Simulation summary

scalar-relativistic CCSD(T) gives the isolated neutral He–Sc diatomic system (lowest-lying state found, measured from the free-atom dissociation limit) (remark: not checked against measurements) an interaction energy (0.25 Å apart) of 701.1 eV, an interaction energy (0.3 Å apart) of 480.4 eV, an interaction energy (0.35 Å apart) of 336.8 eV, an interaction energy (0.4 Å apart) of 241.1 eV, an interaction energy (0.45 Å apart) of 176.6 eV and an interaction energy (0.5 Å apart) of 132.3 eV.